| Crystal | Symmetry | Case | Functional | Remark | Result | experimental value |
|---|---|---|---|---|---|---|
| Ti3Co7 | C2/m | at 10 GPa | GGA-PBEsol | - | average volume per atom 10.8 Å^3/atom | - |
| Bi2 Ge1 Sb2 Te7 | #164 | - | LDA (VWN) | - | conduction-band effective mass 0.11 m₀ | - |
| cadmium selenate | #31 | - | r²SCAN | doubtful: it includes the strain energy of another functional's geometry | formation energy from the elements -1.00 eV per atom | CdSeO4 (phase not stated): formation enthalpy = -633 kJ/mol (single crystal, 298 K) |
| Pb3 Ti5 | #193 | - | TPSS | - | computed E_gap 0.00 eV | - |
| antimony trisulfide | - | sheet | GGA-PBEsol | doubtful: the cells may differ in a second way, such as a distortion that only some of them made, so their differences needn't come from the stated change | EA 4.40 eV | - |
| In3Al3P2As4 | P3m1 | +0.75% biaxial strain in the (0001) plane | HSE | - | computed E_gap 1.35 eV | - |
| P1 Sn1 Ti2 | #194 | - | GGA-PBEsol | - | lowest optical-branch frequency at the BZ center (negative for an imaginary mode) 77.47 cm-1 | - |
| La2PdAs2 | P63/mmc | - | PET-OMAD-S (machine-learned potential) | without LO-TO splitting | maximum zone-center phonon frequency (no LO-TO splitting) 204 cm-1 | - |
| Au4 Hg3 | #71 | - | vdW-DF3-opt1 | - | computed E_gap 0.00 eV | - |
| H5 In1 K2 | #123 | - | PET-OMat-S (machine-learned potential) | - | lowest optical-branch frequency at the BZ center (negative for an imaginary mode) 63.68 cm-1 | - |
| RhCo5 | P-62m | - | PET-OMat-S (machine-learned potential) | - | elastic stiffness coefficient c44 80.86 GPa; ν (Hill average) 0.250; aggregate compressional wave velocity VP 5.255 km s⁻¹; polycrystalline transverse sound velocity 3.034 km s⁻¹; Debye temperature ΘD from the average sound velocity 444.4 K | - |
| potassium thiogallate | #5 | - | PET-MAD-S 1.6 (machine-learned potential) | - | bulk modulus B 17 GPa | - |